{"compound": "rock salt Al0.75Sc0.25N with Mg on 18.8% of the cation sites and compensating vacancies on 6.25% of the N sites", "system": "stress-free, one quasi-random Al27Sc12Mg9N45 cell", "method": "r²SCAN+rVV10", "effective coordination number of N": 5.5, "average first-shell bond length of N [Å]": 2.081}
{"compound": "wurtzite AlN with Mg on 16.7% of the cation sites and Zr on 16.7% of the cation sites", "system": "stress-free, one quasi-random Al32Mg8Zr8N48 cell", "method": "r²SCAN+rVV10", "effective coordination number of N": 3.8, "average first-shell bond length of N [Å]": 1.943}
{"compound": "zinc-blende-type GaN alloyed with Ca and Ta at cation fractions of 16.7% and 8.33%, respectively", "system": "cell and ions relaxed to zero stress, single Ga36Ca8Ta4N48 SQS cell", "method": "r²SCAN+rVV10", "effective coordination number of N": 3.6, "average first-shell bond length of N [Å]": 1.971}
{"compound": "Li/Ti co-substituted wurtzite GaN with cation-site fractions of 4.17% Li and 8.33% Ti", "system": "cell and ions relaxed to zero stress, single Ga42Ti4Li2N48 SQS cell", "method": "r²SCAN+rVV10", "effective coordination number of N": 4.0, "average first-shell bond length of N [Å]": 1.945}
{"compound": "Sr/Ge co-substituted wurtzite GaN with cation-site fractions of 25% Sr and 25% Ge", "system": "cell and ions relaxed to zero stress, single Ga24Sr12Ge12N48 SQS cell", "method": "r²SCAN+rVV10", "effective coordination number of N": 3.0, "average first-shell bond length of N [Å]": 1.935}
{"compound": "In/Lu co-substituted wurtzite AlN with cation-site fractions of 8.33% In and 8.33% Lu", "system": "cell and ions relaxed to zero stress, single Al40In4Lu4N48 SQS cell", "method": "r²SCAN+rVV10", "effective coordination number of N": 3.8, "average first-shell bond length of N [Å]": 1.920}
{"compound": "zinc-blende-type GaN alloyed with Ca and Ti at cation fractions of 8.33% and 8.33%, respectively", "system": "cell and ions relaxed to zero stress, single Ga40Ca4Ti4N48 SQS cell", "method": "r²SCAN+rVV10", "effective coordination number of N": 3.8, "average first-shell bond length of N [Å]": 1.955}
{"compound": "zinc-blende-type GaN alloyed with Ca and Si at cation fractions of 12.5% and 12.5%, respectively", "system": "cell and ions relaxed to zero stress, single Ga36Ca6Si6N48 SQS cell", "method": "r²SCAN+rVV10", "effective coordination number of N": 3.5, "average first-shell bond length of N [Å]": 1.919}
{"compound": "Lu-doped wurtzite Al0.83Sc0.17N with Lu on 4.17% of cation sites", "system": "cell and ions relaxed to zero stress, single Al38Sc8Lu2N48 SQS cell", "method": "r²SCAN+rVV10", "effective coordination number of N": 3.8, "average first-shell bond length of N [Å]": 1.924}
{"compound": "HfO2 in the tetragonal P42/nmc structure with Ta replacing 6.25% of the cations and N replacing 3.12% of the anions", "system": "cell and ions relaxed to zero stress, single Hf30Ta2O62N2 SQS cell", "method": "r²SCAN+rVV10", "remark": "the tetragonal cell is distorted, and is tetragonal only on average", "effective coordination number of N": 3.0, "average first-shell bond length of N [Å]": 2.059}
{"compound": "wurtzite GaN with Sr on 12.5% of the cation sites and Sn on 12.5% of the cation sites", "system": "stress-free, one quasi-random Ga36Sr6Sn6N48 cell", "method": "r²SCAN+rVV10", "effective coordination number of N": 3.6, "average first-shell bond length of N [Å]": 1.979}
{"compound": "Ga-doped wurtzite Al0.67Sc0.33N with Ga on 8.33% of cation sites", "system": "cell and ions relaxed to zero stress, single Al28Sc16Ga4N48 SQS cell", "method": "r²SCAN+rVV10", "effective coordination number of N": 3.8, "average first-shell bond length of N [Å]": 1.951}
{"compound": "(Ca, Si) co-doped layered hexagonal AlN with 8.33% Ca and 8.33% Si on the cation sites, layers held flat", "system": "epitaxial constraint: wurtzite-phase (0001), biaxial strain +2%, single quasirandom configuration, Al40Ca4Si4N48", "method": "r²SCAN+rVV10", "effective coordination number of N": 3.7, "average first-shell bond length of N [Å]": 1.872}
{"compound": "tetragonal (P42/nmc) ZrO2 with Nb on 12.5% of the cation sites and N on 6.25% of the anion sites", "system": "stress-free, one quasi-random Zr28Nb4O60N4 cell", "method": "r²SCAN+rVV10", "effective coordination number of N": 2.7, "average first-shell bond length of N [Å]": 2.029}
{"compound": "Gd-doped layered hexagonal Al0.75Sc0.25N (12.5% of cation sites, layers held flat)", "system": "cell and ions relaxed to zero stress, single Al30Sc12Gd6N48 SQS cell", "method": "r²SCAN+rVV10", "effective coordination number of N": 4.2, "average first-shell bond length of N [Å]": 2.031}
{"compound": "sphalerite-structure Al0.75Sc0.25N:Gd (2.08 at.% of cations)", "system": "cell and ions relaxed to zero stress, single Al35Sc12GdN48 SQS cell", "method": "r²SCAN+rVV10", "effective coordination number of N": 3.8, "average first-shell bond length of N [Å]": 1.940}